Simulation summary

[r²SCAN] amorphous In-Ga-Zn oxide (In:Ga:Zn = 2:3:1), O atom (bonded to 1 In and 2 Ga; 2.98 Å from the defect) at an O vacancy (charge 0; the missing O was bonded to 1 In, 2 Ga and 1 Zn; nearest metals In at 1.6 Å, Ga at 1.7 Å, Ga at 2.3 Å, Zn at 2.8 Å and Ga at 3.4 Å) (remark: such values missed their lab check; a learned potential made the glass): ¹⁷O QCC (C_Q) = 5.78 MHz, EFG asymmetry parameter η = 0.37
[r²SCAN+rVV10] a-Si2N2O (1.7 NH2 nm⁻², 3.4 OH nm⁻², 3.4 NH nm⁻²), etch step (*NH)(*O)SiF2 + HCl(g) → (*NH)SiClF2 + *OH (HCl breaking the Si-O back bond; once the site has reacted with 1 HF), at the Si initially bonded to F at 1.58 and 1.60 Å, O at 1.62 Å and N at 1.68 Å, breaking its 1.62 Å bond, 1.18 nm² cell (remark: this method missed its lab check on barriers; a higher saddle may lie on the way; its edge-sharing tetrahedra may be unusually reactive; one patch of a glass that a learned potential made; one site of one small amorphous model; the saddle covers only a later part of the step; the surface is metastable, as it has a lower form): barrier height relative to the separated reactants = 1.02 eV
[r²SCAN ΔSCF on r²SCAN+rVV10 geometries] clean Ti(0001), C atom (in C6H5CoO; bonded to H, 2 C and Co, and to Ti of the surface) of the adsorbed product of the step CoCp(CO)2 → Co(C5H5)(CO)* + CO*, coverage 0.84 × 10¹⁴ cm⁻² (remark: its lab check passed, but had no case like this; the product may have lower forms): C 1s binding energy (referenced to the Fermi level, calibrated to one measured line) = 284.85 eV
[transition-state theory on ωB97M-V//r²SCAN+rVV10 with a CCSD(T) cluster correction] OH,H-co-terminated Si(100)-(2×1), one OH and one H per dimer, with same-side placement of every OH in the row, etch step (*Si)2(*SiH)Si(OH) + HBr(g) → (*Si)2(*SiH)SiBr + H2O(g) (HBr replacing OH), 1.18 nm² supercell (remark: r2SCAN+rVV10 missed its lab check on barriers; a higher saddle may lie on the way; the saddle covers only a later part of the step; the surface is metastable, as it has a lower form): log10 of the rate in s⁻¹ at which a free site reacts over the barrier with the gas at 1 Torr, 25 °C = -2.8, log10 of the rate in s⁻¹ at which a free site reacts over the barrier with the gas at 1 Torr, 250 °C = -0.9, log10 of the rate in s⁻¹ at which a free site reacts over the barrier with the gas at 1 Torr, 600 °C = 0.2, log10 of the rate constant (s⁻¹) from the adsorbed state at 25 °C = 2.9, log10 of the rate constant (s⁻¹) from the adsorbed state at 250 °C = 7.1, log10 of the rate constant (s⁻¹) from the adsorbed state at 600 °C = 9.3